First-principles data

compound; space group; functional; mean imaginary part of the interband dielectric function from 800 to 2500 nm
Rh5Ba2B4; Fmmm; r2SCAN meta-GGA; 26